First-principles data

- HgZnS₂ (space group #186): r2SCAN+D3(BJ) lowest zone-center optical phonon frequency (negative if imaginary) 24.17 1/cm
- ScBiO2Te (space group I4mm): HSE computed lowest direct band-gap energy E_dir 2.202 eV
- Hf₂SnSiO₈ (space group #2), +1% equibiaxial strain in (010), other strain components zero: GGA-PBEsol average nearest-neighbor distance 1.920 angstrom, smallest first-neighbour distance of oxygen 1.820 angstrom, longest O–neighbour distance in the first coordination sphere 2.125 angstrom
- CsAlSiO₄ (space group #5): GGA-PBEsol crystal density 3.671 g/cm³, average nearest-neighbor distance 1.847 angstrom
- ZrTiTa₂Si₄ (space group #25), in the ZrTiV₂Si₄ lattice: LDA N(E) within ~0.2 eV of EF 0.468 states/eV per atom
- Mo₂F₅ (space group #15), in the Cr₂F₅ lattice: GGA-PBEsol N(E) within ~0.4 eV of EF 0.171 states/eV per atom, spin polarisation of the electronic states near the Fermi level 8.37 %
- ZrTi₄N₅ (space group #166): GFN1-xTB (tight binding) mean atomic volume 9.3 Å3/atom
- Ga₄Al₂N₅P (space group #156): r²SCAN cell parameter a 3.259 angstrom, cell parameter along the c axis 16.18 angstrom, crystal density 4.842 g/cm³, average nearest-neighbor distance 1.956 angstrom
- HfZrTiSiO₈ (space group #3), +2% (100) biaxial strain: LDA mean atomic volume 11.8 Å3/atom
- SrTi2HfO6 (space group R32): SevenNet-l3i5 (machine-learned potential) lowest zone-center optical phonon frequency (negative if imaginary) -199.9 1/cm
- γ-Ge3N4 (space group Fd-3m): LDA mean atomic volume 9.8 Å3/atom
- Cu₃CSe (space group #47): PBE+D3(BJ) N(E) within ~0.2 eV of EF 0.729 states/eV per atom
- HfTiO₄ (hafnium titanate) (space group #119), +2% uniaxial deformation along [001]: PET-OMAD-S (machine-learned potential) lowest zone-center optical phonon frequency (negative if imaginary) -53.94 1/cm
- RuRh (space group #65): GGA-PBE (remark: doubtful: it includes the strain energy of another functional's geometry) formation enthalpy 0.41 eV per atom
- MnFe₇ (space group #65), +1% equibiaxial strain in (010), other strain components zero: WC N(E) within ~0.2 eV of EF 0.958 states/eV per atom, spin polarisation of the electronic states near the Fermi level 45.34 %, largest atomic spin magnetic moment 2.235 Bohr magnetons
- RuCoNi₂ (space group #216), in the MnCoNi₂ lattice: AM05 net magnetic moment μ 0.79 μB per atom
- PtNi2Al3 (space group Fmm2), -1.2% uniaxial strain along [100]: r²SCAN longest Al–neighbour distance in the first coordination sphere 2.470 angstrom, strain averaged over the two transverse directions 0.318 %
- Ta₅TiC₆ (space group #12): SevenNet-0 (machine-learned potential) lowest zone-center optical phonon frequency (negative if imaginary) 74.35 1/cm
- Cs2SnI6 (space group Fm-3m), -2.25% uniaxial strain along [111], other dimensions held: TPSS electron band mass 0.25 mₑ
- CdHgSTe (space group #160), at a pressure of 1.5 GPa: GGA-PBEsol mean atomic volume 28.7 Å3/atom
- NiAs-type aluminum phosphide, -0.5% (0001) biaxial strain: r²SCAN lowest zone-center optical phonon frequency (negative if imaginary) 184.5 1/cm
- VPtS₂Se₂ (space group #12), +1% uniaxial deformation along [001]: PBE+D3(BJ) cell parameter a 11.98 angstrom, unit-cell parameter b 3.463 angstrom, cell parameter along the c axis 6.188 angstrom, crystal density 6.880 g/cm³, average nearest-neighbor distance 2.421 angstrom, smallest first-neighbour distance of platinum 2.390 angstrom
- CoAgAl₂ (space group #123): LDA net magnetic moment μ 0.00 μB per atom
- Pb₂HfSnO₆ (space group #123), at a pressure of 5 GPa: r²SCAN mean atomic volume 13.4 Å3/atom